Simulation summary

With BEEF-vdW, we obtain for Bi8Te3 in R-3m a ΔH_f of -0.1 eV/atom.
Calculations on argyrodite Li6PO5Cl with r2SCAN meta-GGA yield a ΔH_f of -2.4 eV/atom.
With WC, we obtain for ordered Cd0.2Hg0.8S0.6Te0.4 in Imm2 a ΔH_f of -0.3 eV/atom.
With DFT-LDA, we obtain for Fe2Ni9Ge in P4/mmm (remark: doubtful: it includes the strain energy of another functional's geometry) a ΔH_f of -0.1 eV/atom.
Calculations on TaV6 in I4/mmm with PET-MAD-S 1.6 (machine-learned potential) yield a ΔH_f of 0.0 eV/atom.
With HSE06 hybrid DFT, we obtain for CsTaAs2O8 in C2/m a ΔH_f of -1.9 eV/atom.
Calculations on Y6In3O2 in I4/mmm with r²SCAN+D3(BJ)-ATM yield a ΔH_f of -1.5 eV/atom.
With PET-OMat-S (machine-learned potential), we obtain for Pb2CdBeS4 in P3m1 a ΔH_f of -0.5 eV/atom.